With r²SCAN+D3(BJ)-ATM, we obtain for Ag2ZnSi2 (C2/m) a volume of 17.7 Å³ per atom.
Calculations on neutral antisite Nb on the Ta sublattice (NbTa) in TaNb₄Si₃ (C2/c, monoclinic) (supercell of 32 atoms) with vdW-DF-cx yield a density of states within about 0.4 eV of the Fermi level of 0.561 states/eV per atom.
With MS-PBEl, we obtain for B1 ZrN a density of states within about 0.4 eV of the Fermi level of 0.308 states/eV per atom.
With SevenNet-l3i5 (machine-learned potential), we obtain for a neutral missing Ti atom (VTi) (site 1 of 3) in Ti₅Ta₂Pd (Fmm2, orthorhombic) (32-atom cell, μi = μi(pure element)) (remark: doubtful) a formation energy of 1.08 eV.